Relaxed structures from a DFT study of these cases:
- solid Lu(C12H22NO2)3 (C12H22NO2 has SMILES CCC(C=C([O-])C(C)(C)C)=NCCOC); molecular crystal, hypothetical packing copied from the Er analogue
- gaseous Lu(C12H22NO2)3 (C12H22NO2 has SMILES CCC(C=C([O-])C(C)(C)C)=NCCOC); hypothetical packing copied from the Er analogue

They can include metastable forms, forms that only their symmetry keeps from distorting, and reference structures, such as a clean host or a free molecule. Many lattices were held, and may come from another functional.

The crystal (Lu(C12H22NO2)3), relaxed in rev-vdW-DF2 with the lattice free:
{"group": "P2_1/c", "cell": {"a": 20.739, "b": 9.733, "c": 19.273, "beta": 91.98}, "sites": [["C", "4e", 0.028, 0.6095, 0.5619], ["C", "4e", 0.0295, 0.7034, 0.6262], ["C", "4e", 0.0566, 0.1327, 0.6552], ["C", "4e", 0.0858, 0.1075, 0.0884], ["C", "4e", 0.087, 0.5988, 0.3236], ["C", "4e", 0.0903, 0.5271, 0.558], ["C", "4e", 0.0975, 0.0228, 0.3044], ["C", "4e", 0.1249, 0.156, 0.6299], ["C", "4e", 0.1354, 0.2019, 0.0975], ["C", "4e", 0.1399, 0.0469, 0.5749], ["C", "4e", 0.1405, 0.7123, 0.4987], ["C", "4e", 0.1424, 0.7, 0.4201], ["C", "4e", 0.1552, 0.1899, 0.9239], ["C", "4e", 0.1739, 0.1415, 0.6914], ["C", "4e", 0.175, 0.5551, 0.727], ["C", "4e", 0.245, 0.5348, 0.7079], ["C", "4e", 0.2589, 0.1444, 0.8791], ["C", "4e", 0.2783, 0.7439, 0.6544], ["C", "4e", 0.2804, 0.585, 0.9153], ["C", "4e", 0.2873, 0.6892, 0.2257], ["C", "4e", 0.2963, 0.6676, 0.0989], ["C", "4e", 0.302, 0.7018, 0.0297], ["C", "4e", 0.318, 0.0564, 0.8934], ["C", "4e", 0.3286, 0.5991, 0.9774], ["C", "4e", 0.3419, 0.0437, 0.508], ["C", "4e", 0.3579, 0.7005, 0.252], ["C", "4e", 0.3718, 0.2007, 0.712], ["C", "4e", 0.3883, 0.1581, 0.1052], ["C", "4e", 0.3921, 0.6598, 0.9518], ["C", "4e", 0.4017, 0.1102, 0.979], ["C", "4e", 0.4185, 0.2025, 0.1756], ["C", "4e", 0.4252, 0.1465, 0.0469], ["C", "4e", 0.4279, 0.0694, 0.2183], ["C", "4e", 0.4528, 0.1162, 0.9241], ["C", "4e", 0.4611, 0.2386, 0.3947], ["C", "4e", 0.4835, 0.2245, 0.6699], ["H", "4e", 0.0125, 0.0372, 0.9346], ["H", "4e", 0.0152, 0.2358, 0.3719], ["H", "4e", 0.0185, 0.6702, 0.5145], ["H", "4e", 0.0198, 0.1424, 0.6127], ["H", "4e", 0.034, 0.6425, 0.6743], ["H", "4e", 0.038, 0.1365, 0.1049], ["H", "4e", 0.0424, 0.5425, 0.3093], ["H", "4e", 0.0444, 0.2061, 0.6964], ["H", "4e", 0.0529, 0.0281, 0.6768], ["H", "4e", 0.0692, 0.0824, 0.2649], ["H", "4e", 0.0705, 0.7247, 0.1262], ["H", "4e", 0.0771, 0.5822, 0.8066], ["H", "4e", 0.0903, 0.6907, 0.2899], ["H", "4e", 0.0931, 0.0713, 0.3555], ["H", "4e", 0.0976, 0.7274, 0.0115], ["H", "4e", 0.1033, 0.0481, 0.5318], ["H", "4e", 0.121, 0.1498, 0.961], ["H", "4e", 0.1291, 0.5322, 0.3142], ["H", "4e", 0.1351, 0.1797, 0.8704], ["H", "4e", 0.1403, 0.5563, 0.0985], ["H", "4e", 0.1425, 0.518, 0.6844], ["H", "4e", 0.1467, 0.6965, 0.8965], ["H", "4e", 0.1644, 0.6658, 0.7353], ["H", "4e", 0.1647, 0.2183, 0.732], ["H", "4e", 0.1659, 0.2009, 0.4348], ["H", "4e", 0.1704, 0.0378, 0.7141], ["H", "4e", 0.1828, 0.7273, 0.0165], ["H", "4e", 0.1846, 0.6382, 0.4053], ["H", "4e", 0.1878, 0.0649, 0.5536], ["H", "4e", 0.2233, 0.1568, 0.6738], ["H", "4e", 0.2345, 0.5392, 0.9309], ["H", "4e", 0.2369, 0.1236, 0.8271], ["H", "4e", 0.2526, 0.0746, 0.1961], ["H", "4e", 0.2554, 0.7339, 0.2642], ["H", "4e", 0.2699, 0.6857, 0.8914], ["H", "4e", 0.2706, 0.2447, 0.3829], ["H", "4e", 0.2741, 0.5798, 0.2207], ["H", "4e", 0.2769, 0.5599, 0.7532], ["H", "4e", 0.2985, 0.0913, 0.5291], ["H", "4e", 0.3006, 0.5174, 0.8755], ["H", "4e", 0.3042, 0.5531, 0.3871], ["H", "4e", 0.3092, 0.5633, 0.1145], ["H", "4e", 0.3253, 0.249, 0.2206], ["H", "4e", 0.3534, 0.0805, 0.8538], ["H", "4e", 0.3591, 0.1124, 0.4673], ["H", "4e", 0.3625, 0.1075, 0.6806], ["H", "4e", 0.3655, 0.6469, 0.3018], ["H", "4e", 0.3723, 0.6917, 0.7597], ["H", "4e", 0.3798, 0.041, 0.5496], ["H", "4e", 0.3811, 0.0189, 0.2251], ["H", "4e", 0.3842, 0.7363, 0.4304], ["H", "4e", 0.3905, 0.6548, 0.2143], ["H", "4e", 0.3935, 0.1684, 0.7624], ["H", "4e", 0.4116, 0.5939, 0.9109], ["H", "4e", 0.4166, 0.2019, 0.3678], ["H", "4e", 0.4286, 0.6669, 0.9947], ["H", "4e", 0.4424, 0.0426, 0.8817], ["H", "4e", 0.4501, 0.0914, 0.2698], ["H", "4e", 0.4594, 0.503, 0.6914], ["H", "4e", 0.4732, 0.1649, 0.4366], ["H", "4e", 0.4762, 0.1731, 0.0515], ["H", "4e", 0.4793, 0.7078, 0.3509], ["H", "4e", 0.4794, 0.133, 0.6362], ["H", "4e", 0.499, 0.6906, 0.7782], ["H", "4e", 0.499, 0.0829, 0.9485], ["H", "4e", 0.4997, 0.7364, 0.1425], ["Lu", "4e", 0.256, 0.0203, 0.0417], ["N", "4e", 0.1436, 0.577, 0.5322], ["N", "4e", 0.2601, 0.6149, 0.6459], ["N", "4e", 0.3406, 0.0795, 0.9648], ["O", "4e", 0.0843, 0.6346, 0.3948], ["O", "4e", 0.1641, 0.0203, 0.2893], ["O", "4e", 0.1941, 0.1784, 0.0799], ["O", "4e", 0.2134, 0.11, 0.9314], ["O", "4e", 0.287, 0.6779, 0.5046], ["O", "4e", 0.3276, 0.1275, 0.1057]]}

A free molecule (36 C, 66 H, 1 Lu, 3 N and 6 O atoms), relaxed in rev-vdW-DF2:
112
pbc="F F F"
H -0.487 -4.664 -0.432
H 3.22 2.478 -1.986
H -2.854 3.95 1.263
H 3.654 -3.592 3.946
H 3.085 -1.888 4.072
H 4.775 -2.235 3.576
H -1.561 -3.641 -5.143
H -0.819 -4.027 -3.549
H 0.22 -3.516 -4.925
H 0.529 -2.601 3.915
H 0.236 -2.901 2.166
H -1.138 -2.45 3.238
H 2.797 -3.433 -2.296
H 1.468 -4.59 -2.506
H 3.097 -5.178 -2.089
H 1.303 2.869 -5.285
H 1.516 3.557 -3.653
H 0.023 2.687 -4.059
H -2.551 3.935 5.302
H -2.182 2.237 4.911
H -3.482 3.079 4.046
H -3.188 -3.804 1.928
H -4.701 -3.511 1.028
H -3.624 -2.141 1.432
H -2.467 -5.511 0.171
H -2.434 -5.054 -1.557
H -3.986 -5.203 -0.702
H -3.077 -2.65 -2.266
H -3.626 -1.501 -1.019
H -4.64 -2.913 -1.438
H 5.027 4.369 0.398
H 3.879 4.312 -0.957
H 5.076 3.002 -0.741
H 4.815 2.875 2.372
H 4.908 1.455 1.297
H 3.543 1.621 2.433
H 3.091 4.678 1.989
H 1.777 3.463 2.048
H 1.924 4.546 0.642
H -3.673 0.69 -1.792
H -4.956 1.819 -2.313
H -4.887 1.26 -0.619
H -1.894 2.266 -2.671
H -1.863 3.976 -2.162
H -3.173 3.386 -3.225
H -4.865 3.742 0.123
H -4.93 4.187 -1.599
H -3.648 4.854 -0.567
H 4.383 -1.046 1.446
H 2.737 -0.689 2.066
H 1.022 -1.525 -3.652
H 0.088 -2.226 -2.295
H 2.934 -4.122 0.183
H 1.585 -5.22 -0.085
H 1.367 0.547 -4.335
H 2.842 1.429 -3.937
H -0.493 3.847 3.851
H -1.817 4.657 3.023
H 2.905 -0.597 -0.42
H 3.406 -2.291 -0.467
H -0.574 0.476 -3.594
H -1.364 -0.242 -2.187
H -0.007 2 4.298
H 1.24 1.452 3.149
H 0.596 -0.374 4.691
H -1.124 -0.223 4.174
O 3.308 -2.689 2.153
O -0.966 -2.009 -4.08
O -1.438 -1.568 0.256
O 1.725 1.257 0.706
O -1.723 1.251 -0.288
C -0.352 -3.607 -0.207
C 2.491 1.886 -1.436
C -2.26 3.047 1.142
C 1.013 -3.162 -0.138
C 1.555 1.164 -2.251
C -1.409 2.712 2.234
C -1.487 -2.828 -0.043
C 2.505 1.966 -0.053
C -2.403 2.319 -0.033
N 1.358 -1.909 0.089
N 0.564 0.444 -1.768
N -0.646 1.633 2.258
O 0.193 -0.924 2.723
C 3.728 -2.589 3.502
C -0.765 -3.368 -4.437
C -0.063 -2.305 3.031
C 2.369 -4.372 -1.912
C 1.112 2.701 -4.214
C -2.48 3.206 4.481
C -3.649 -3.199 1.13
C -2.939 -4.875 -0.595
C -3.604 -2.562 -1.302
C 4.403 3.695 -0.211
C 4.217 2.175 1.765
C 2.495 3.971 1.388
C -4.276 1.555 -1.487
C -2.521 3.119 -2.377
C -4.249 3.953 -0.765
C 3.338 -1.421 1.494
C 0.024 -1.546 -3.161
C 2.026 -4.267 -0.417
C 1.758 1.387 -3.745
C -1.488 3.681 3.408
C 2.784 -1.569 0.085
C -0.396 -0.153 -2.705
C 0.174 1.348 3.429
C -0.072 -0.08 3.858
C -2.906 -3.393 -0.206
C 3.421 2.947 0.698
C -3.373 2.755 -1.144
Lu -0.084 0.083 0.495

A free molecule (36 C, 66 H, 1 Lu, 3 N and 6 O atoms), relaxed in rev-vdW-DF2:
112
pbc="F F F"
H -0.837 -4.643 -0.195
H 3.278 2.15 -2.178
H -3.066 3.773 1.479
H 3.635 -3.702 3.883
H 3.188 -1.961 3.988
H 4.813 -2.436 3.391
H -1.291 -4.081 -3.366
H -0.272 -3.693 -4.796
H -2.065 -3.685 -4.941
H 0.611 -2.516 4.002
H 0.191 -2.856 2.287
H -1.087 -2.302 3.427
H 2.413 -3.688 -2.29
H 1.003 -4.761 -2.389
H 2.611 -5.441 -2.035
H 1.231 2.587 -5.402
H 1.561 3.305 -3.803
H -0.001 2.525 -4.117
H 0.481 4.314 3.516
H -0.675 5.385 4.347
H -0.668 5.275 2.566
H -3.34 -3.496 2.292
H -4.881 -3.156 1.458
H -3.702 -1.838 1.726
H -2.819 -5.336 0.597
H -2.867 -4.977 -1.153
H -4.368 -4.982 -0.201
H -3.806 -1.332 -0.756
H -4.924 -2.699 -1.04
H -3.396 -2.579 -1.962
H 3.466 4.534 1.679
H 2.055 3.443 1.825
H 2.258 4.441 0.365
H 5.323 3.98 0.049
H 4.132 3.956 -1.269
H 5.218 2.559 -1.016
H 5.045 2.623 2.107
H 4.99 1.145 1.11
H 3.679 1.482 2.271
H -1.866 4.123 -1.988
H -3.127 3.542 -3.113
H -1.827 2.438 -2.571
H -3.7 4.864 -0.37
H -4.93 3.693 0.188
H -4.925 4.248 -1.502
H -3.603 0.775 -1.829
H -4.897 1.902 -2.327
H -4.859 1.263 -0.66
H 4.35 -1.285 1.261
H 2.771 -0.805 1.966
H 0.731 -1.729 -3.617
H -0.197 -2.325 -2.207
H 2.639 -4.3 0.202
H 1.212 -5.319 0.045
H 1.187 0.293 -4.381
H 2.733 1.086 -4.077
H -2.594 3.994 3.565
H -1.48 3.001 4.496
H 2.794 -0.8 -0.528
H 3.186 -2.523 -0.546
H -0.723 0.384 -3.554
H -1.491 -0.24 -2.092
H 0.242 2.133 4.225
H 1.37 1.523 2.99
H 0.883 -0.238 4.668
H -0.88 -0.093 4.322
O 3.223 -2.834 2.087
O -1.303 -2.074 -3.956
O -1.557 -1.469 0.42
O 1.785 1.178 0.616
O -1.644 1.356 -0.282
C -0.624 -3.59 -0.022
C 2.526 1.639 -1.578
C -2.376 2.955 1.288
C 0.767 -3.231 -0.05
C 1.509 0.958 -2.329
C -1.478 2.637 2.347
C -1.698 -2.736 0.179
C 2.594 1.783 -0.202
C -2.413 2.341 0.041
N 1.202 -1.996 0.113
N 0.495 0.322 -1.782
N -0.585 1.664 2.274
O 0.279 -0.864 2.774
C 3.743 -2.721 3.401
C -1.222 -3.454 -4.276
C -0.022 -2.219 3.147
C 1.946 -4.583 -1.85
C 1.078 2.462 -4.319
C -0.55 4.698 3.496
C -3.808 -2.906 1.486
C -3.3 -4.714 -0.174
C -3.863 -2.406 -0.978
C 2.797 3.854 1.126
C 4.624 3.334 -0.506
C 4.375 1.943 1.556
C -2.491 3.256 -2.26
C -4.278 3.97 -0.655
C -4.232 1.612 -1.497
C 3.29 -1.591 1.385
C -0.245 -1.663 -3.089
C 1.692 -4.407 -0.344
C 1.658 1.122 -3.837
C -1.582 3.562 3.553
C 2.644 -1.747 0.016
C -0.546 -0.233 -2.656
C 0.338 1.435 3.379
C 0.135 0.027 3.895
C -3.155 -3.219 0.125
C 3.612 2.721 0.468
C -3.365 2.812 -1.071
Lu -0.088 0.093 0.519
